Calculated properties

compound  symmetry  case  theory  specific surface energy [J m-2]
SrCa8Pd6  R-3  (0001) surface, 12.0 Å film  r2SCAN meta-GGA  0.53
Ba₂SrMg  No. 123  (110) facet, film thickness 9.2 Å  SevenNet-0 (machine-learned potential)  0.14